Calculated properties

Q: What does GGA-PBE give for ordered Mo<sub>0.5</sub>W<sub>0.5</sub>O<sub>3</sub> [P4mm] (remark: doubtful: the cell and its end members may not have kept one structure)?
A: The energy of mixing ΔE<sub>mix</sub> (reference states: WO<sub>3</sub> and MoO<sub>3</sub>, both in space group P4/nmm) is 4.364 meV atom⁻¹.